{"compound": "Bi2BeCs4", "space_group": "R-3m", "method": "r²SCAN+rVV10", "remark": "with spin-orbit coupling", "energy above competing phases [meV/atom]": 53}
{"compound": "Mn3GeO8", "space_group": "C2/m", "method": "HSE06", "energy of formation [eV per atom]": -1.64}